Computed values

Q: What does HSE06 give for the O vacancy paired with Hf-site Ti in hafnon (hafnium orthosilicate) (charge -2, spin 1, about Cs symmetry, nucleus: Si with 3 O at 1.69 to 1.70 Å, 2.85 Å from the atom with the most spin) (remark: the isotropic part lacks core polarization)?
A: The principal ²⁹Si hyperfine value (smallest in size) is 42.3 MHz, the principal ²⁹Si hyperfine value (middle in size) is 43.9 MHz and the principal ²⁹Si hyperfine value (largest in size) is 48.4 MHz.